Simulation summary

Calculations on self-trapped holes (a peroxide at charge +2) in amorphous InGaZnO4 (charge +2, as a peroxide ion, with O bonded to Ga at 2.02 Å, In at 2.15 Å, In at 2.36 Å, and O bonded to In at 2.22 Å, In at 2.25 Å) with r2SCAN (remark: a learned potential made the glass) yield a length of the O-O bond of 1.504 angstrom, a harmonic frequency of the defect's highest localized mode with the host clamped of 839 cm⁻¹ and an average Bader charge of those O atoms of -0.71 e.